compound; symmetry; method; relative energy vs. C2/m ordering [meV atom⁻¹]
ordered Sc₀.₅In₀.₅N; R-3m, rhombohedral; PBE; -12.05